Calculated properties

According to DFT (LDA), SSeSn₂ (R3̄m, no. 166) has an E_f of -0.5 eV per atom. At the DFT-PBEsol level, KSe₂V (R3m, no. 160) shows an E_f of -0.9 eV per atom. At the PBE+D3(BJ) level, MgO₈Sn₇ (I4mm, no. 107) shows an E_f of -1.5 eV per atom. According to optB86b-vdW, MoSSe (P6̄m2, no. 187) (remark: doubtful: it includes the strain energy of another functional's geometry) has an E_f of -0.9 eV per atom. At the DFT-PBEsol level, CuTa (R3̄m, no. 166) shows an E_f of 0.3 eV per atom. At the PET-OMat-S (machine-learned potential) level, Ag₄InY (F4̄3m, no. 216) shows an E_f of -0.3 eV per atom. At the r2SCAN+rVV10 level, MoReS₈W₂ (P6̄m2, no. 187) (remark: doubtful: it includes the strain energy of another functional's geometry) shows an E_f of -0.8 eV per atom. At the RPBE level, AlGaInP₃ (P3m1, no. 156) shows an E_f of -0.4 eV per atom. At the DFT-PBE level, N₇NbTi₄Zr₂ (R3̄m, no. 166) shows an E_f of -1.6 eV per atom. At the DFT-r2SCAN level, SbTe₄V (P6̄m2, no. 187) (remark: doubtful: it includes the strain energy of another functional's geometry) shows an E_f of -0.1 eV per atom. At the DFT-PBE level, SrV₂ (P4₃32, no. 212) (remark: not the ground state) shows an E_f of 1.1 eV per atom. According to MS2, Ir₃NZn (Pm3̄m, no. 221) (remark: doubtful: it includes the strain energy of another functional's geometry) has an E_f of 0.6 eV per atom.